compound  functional  remark  Δ_rH(298 K) [kJ mol⁻¹]
TaF5 + SiH(CH3)3 → TaHF4 + SiF(CH3)3 (gas-phase ligand exchange)  CCSD(T)//ωB97X-D3(BJ)  not checked against measurements  17.4